First-principles data

Task: estimate the r²SCAN result for Pt segregated at the Σ9 (221)[1$\bar{1}$0] symmetric tilt grain boundary in bcc Mo (solute concentration at the boundary of 1 atom/0.89 nm²) (remark: only its sign was checked against measurements).
Answer: Rice-Wang ΔW$_{sep}$ per solute, most favorable free-surface site on either side of the fracture (< 0 embrittling) 0.03 eV and change in the Griffith work of interfacial separation due to the solute (most stable site on either fracture surface) 0.01 J/m2